compound	symmetry	case	method	remark	result
Ag3Fe3MnO8	R-3m	-	r2SCAN	-	largest on-site spin moment 4.110 Bohr magnetons
tetragonal SnHfGe2	P-4m2, tetragonal	-	PBEsol	-	⟨vF⟩ 3.410 10⁵ m/s
orthorhombic RbOH	Cmcm, orthorhombic	+4.5% shear strain between [010] and [001]	PBE	doubtful	orientationally averaged effective hole mass (harmonic average) 2.073 mₑ
tetragonal In6AlBN8	P-42m, tetragonal	-	GFN1-xTB (tight binding)	-	shear modulus (VRH average) 37.50 GPa; Young's modulus (Voigt–Reuss–Hill average) 99.20 GPa; stiffness matrix element C11 130.9 GPa; stiffness matrix element C12 71.02 GPa; stiffness matrix element C13 75.01 GPa; stiffness matrix element C33 134.8 GPa
tetragonal SiPt	I-4m2, tetragonal	-	WC	-	density of states within about 0.2 eV of the Fermi energy 0.465 states/eV per atom; ⟨vF⟩ 7.536 10⁵ m/s
cubic SnSrTi2O6	Fm-3m, cubic	-	PBEsol	-	νH 0.266; longitudinal wave velocity of the polycrystalline aggregate 7.655 km/s; transverse acoustic velocity vT in polycrystalline form 4.322 km/s; θD from elastic constants 627.7 K
t-HfO2	-	-1.6% uniaxial strain along [100]	MACE-MPA-0 (machine-learned potential)	-	strain-induced change in total energy 1.730 meV per atom; longitudinal stress in uniaxial tension (+) or compression (−) -3.127 GPa
cubic LiCdPdSn	F-43m, cubic	-	PET-MAD-S 1.6 (machine-learned potential)	-	shear modulus (VRH average) 28.75 GPa; Young's modulus (Voigt–Reuss–Hill average) 76.57 GPa; stiffness matrix element C11 90.17 GPa; stiffness matrix element C12 68.53 GPa; stiffness matrix element C44 53.97 GPa; νH 0.332
tetragonal BaPbHf2O6	P4/mmm, tetragonal	-	SCAN	-	atomic volume 14.1 Å3/atom
MnI2	P-3m1	-	LDA+U	not the ground state	atomic volume 31.7 Å3/atom
HfZrO4	Pc	+1% uniaxial strain along [001]	PET-MAD-S 1.6 (machine-learned potential)	-	atomic volume 11.3 Å3/atom
rhombohedral ordered LiTa0.5Nb0.5O3	R3, rhombohedral	-	optB88-vdW	-	orientationally averaged effective hole mass (harmonic average) 2.093 mₑ